{"compound": "monoclinic barium bismuthate", "space_group": "C2/m, monoclinic", "system": "conduction-band electrons", "method": "r2SCAN + SOC", "remark": "The undoped crystal's own electrons and holes change the coefficient by 10 μV/K or more up to 10¹⁸ per cm³ at 300 K, up to 10¹⁹ at 600 K and up to 10²⁰ at 900 K, and the second set's often at heavier doping and lower temperature too. Those values hang on the gap, and on giving electrons and holes the same relaxation time. r2SCAN usually makes a gap too narrow. HSE06 gives these bands a gap of 0.59 eV", "maximum S²σ/τ at 300 K [×10¹⁰ W/(m K² s)]": 6.2, "maximum S²σ/τ at 600 K [×10¹⁰ W/(m K² s)]": 21, "maximum S²σ/τ at 900 K [×10¹⁰ W/(m K² s)]": 40}
{"compound": "platinum monosulfide (PtS)", "space_group": "P42/m, tetragonal", "method": "r2SCAN + SOC", "remark": "The undoped crystal's own electrons and holes change the coefficient by 10 μV/K or more up to 10¹⁹ per cm³ at 600 K and up to 10²⁰ at 900 K, and the second set's often at heavier doping and lower temperature too. Those values, of which some even have their sign reversed, hang on the gap, and on giving electrons and holes the same relaxation time. r2SCAN usually makes a gap too narrow. HSE06 gives these bands a gap of 1.19 eV", "300 K thermoelectric power (TEP) without doping [μV K⁻¹]": -136, "600 K thermoelectric power (TEP) without doping [μV K⁻¹]": -94, "900 K thermoelectric power (TEP) without doping [μV K⁻¹]": -77}
{"compound": "TlErS2", "space_group": "R-3m, rhombohedral", "method": "r2SCAN+rVV10", "average on-site IFC (Tl) [N/m]": 27, "average on-site IFC (Er) [N/m]": 138, "average on-site IFC (S) [N/m]": 96}
{"compound": "YPSe3S", "space_group": "P-1", "system": "electrons", "method": "r2SCAN + SOC", "Seebeck coefficient at 900 K and a carrier concentration of 1e+18 cm⁻³ [μV K⁻¹]": -686, "Seebeck coefficient at 900 K and a carrier concentration of 1e+19 cm⁻³ [μV K⁻¹]": -488, "Seebeck coefficient at 900 K and a carrier concentration of 1e+20 cm⁻³ [μV K⁻¹]": -292, "Seebeck coefficient at 900 K and a carrier concentration of 1e+21 cm⁻³ [μV K⁻¹]": -117}
{"compound": "sodium diselenide (Na2Se2)", "space_group": "P63/mmc, hexagonal", "method": "r2SCAN+rVV10", "1D u_rms(Na) at 298 K [Å]": 0.151, "1D u_rms(Se) at 298 K [Å]": 0.135}
{"compound": "GeSbSe", "space_group": "Pnna", "method": "r2SCAN and r2SCAN+rVV10", "highest LO frequency of the IR-active modes [cm-1]": 304}
{"compound": "Y2AgAu3Al4", "space_group": "P-4m2, tetragonal", "method": "PBEsol + SOC", "superconducting gap Δ [meV]": 0.037, "London magnetic penetration depth [nm]": 48, "coherence length [nm]": 2400, "electronic heat capacity coefficient renormalised by electron-phonon coupling [mJ/(K² mol of formula units)]": 15, "electronic density of states N(E_F) for both spin directions [per eV per atom]": 0.46, "Drude plasma energy [eV]": 4.9}
{"compound": "CAs2O5", "space_group": "P1, triclinic", "method": "r2SCAN+rVV10", "remark": "without LO-TO splitting", "highest Γ-point phonon frequency [cm-1]": 1647}
{"compound": "Rb4HgBi2", "space_group": "R-3m, rhombohedral", "method": "r2SCAN+rVV10", "1D u_rms(Rb) at 0 K [Å]": 0.063, "1D u_rms(Hg) at 0 K [Å]": 0.047, "1D u_rms(Bi) at 0 K [Å]": 0.046}
{"compound": "Cu2MnAlTe4", "space_group": "I-42m, tetragonal", "method": "r2SCAN+rVV10", "1D u_rms(Cu) at 298 K [Å]": 0.136, "1D u_rms(Mn) at 298 K [Å]": 0.129, "1D u_rms(Al) at 298 K [Å]": 0.122, "1D u_rms(Te) at 298 K [Å]": 0.118}
{"compound": "La3Cu3Sb4", "space_group": "I-43d, cubic", "system": "conduction-band electrons", "method": "r2SCAN + SOC", "remark": "The undoped crystal's own electrons and holes change the coefficient by 10 μV/K or more up to 10¹⁹ per cm³ at 600 K and up to 10¹⁹ at 900 K, and the second set's often at heavier doping and lower temperature too. Those values hang on the gap, and on giving electrons and holes the same relaxation time. r2SCAN usually makes a gap too narrow. HSE06 gives these bands a gap of 0.40 eV", "max. power factor/τ (Seebeck magnitude ≥ 100 μV/K, T = 600 K) [×10¹⁰ W/(m K² s)]": 10, "max. power factor/τ (Seebeck magnitude ≥ 100 μV/K, T = 900 K) [×10¹⁰ W/(m K² s)]": 19}
{"compound": "MoAl5", "space_group": "P6322, hexagonal", "system": "conduction-band electrons", "method": "HSE06 + SOC", "Seebeck coefficient at 900 K and a carrier concentration of 1e+18 cm⁻³ [μV K⁻¹]": 5, "Seebeck coefficient at 900 K and a carrier concentration of 1e+19 cm⁻³ [μV K⁻¹]": 5, "Seebeck coefficient at 900 K and a carrier concentration of 1e+20 cm⁻³ [μV K⁻¹]": 5, "Seebeck coefficient at 900 K and a carrier concentration of 1e+21 cm⁻³ [μV K⁻¹]": 5}
{"compound": "molybdenum(VI) oxide (MoO3)", "space_group": "P63, hexagonal", "system": "at 600 K", "method": "r²SCAN", "lattice thermal conductivity (κ_l) along [100] [W m-1 K-1]": 3.7, "LTC along the b-axis [W m-1 K-1]": 3.7, "κ_L along c [W m-1 K-1]": 4.4}
{"compound": "iron orthoniobate (FeNbO4)", "space_group": "C2/m, monoclinic", "method": "HSE", "optical dielectric constant": 4.70, "RI": 2.17, "birefringence magnitude": 0.093, "reflectance in the transparent region below the gap": 0.136, "electronic dipole polarizability [Å³ per formula unit]": 10.1}
{"compound": "HgBeS2", "space_group": "I-42d, tetragonal", "method": "r²SCAN", "phonon frequency ω of the mode with the highest Raman intensity [cm-1]": 295, "area fraction of the most intense Raman line in per cent": 42, "absolute Raman scattering efficiency of the strongest line [×10⁻⁹ per cm per sr]": 2200, "total Raman efficiency S_tot [×10⁻⁹ per cm per sr]": 5200, "⟨ε_∞⟩": 6.67}
{"compound": "Nb5Ge", "space_group": "Cmmm, orthorhombic", "method": "r²SCAN", "electrical resistivity along the a axis at 300 K [uOhm cm]": 62, "300 K resistivity in the b direction [uOhm cm]": 56, "electrical resistivity along the c axis at 300 K [uOhm cm]": 33}